Task: estimate the DFT-PBEsol result for a (001) surface slab of hafnium(IV) oxide (with a thickness of about 8 Å).
Answer: ionization potential 5.2 eV

Task: estimate the optB88-vdW result for monoclinic HfTeS2 in No. 11 (remark: doubtful: the k-mesh, or the interpolation on it, may be too coarse).
Answer: density of states within about 0.2 eV of the Fermi level 0.053 states/eV per atom

Task: estimate the PBE+D3(BJ) result for a sheet of WMoSe4 in Pmma (2 layers).
Answer: mean distance to the nearest neighbour 2.533 Å, height between the outermost atoms 9.761 Å and mean spacing of the layers 6.397 Å

Q: What does PET-MAD-S 1.6+D3(BJ) (machine-learned potential) give for a 2D sheet of hexagonal indium(II) telluride in No. 194 (2 ML)?
A: The cleavage energy is 0.3 J/m².

Q: What does HSE06@PBE give for zinc monoselenide(110) (t_film = 11.9 Å)?
A: The calculated band gap is 2.7 eV.
When bulk ZnSe (F-43m) is measured, the band gap is 2.7 eV (bulk).

Task: estimate the DFT-r2SCAN result for the (010) face of diaspore (HAlO2) (t_film = 5.7 Å).
Answer: electron affinity 2.4 eV

Task: estimate the optB88-vdW result for a sheet of InGaSeTe in R3m (2 layers) (remark: doubtful).
Answer: electron affinity 4.8 eV

Q: What does PET-MAD-S 1.6 (machine-learned potential) give for trigonal In2NP(11-20) in No. 156 (t_film = 3.9 Å)?
A: The surface energy is 0.5 J/m².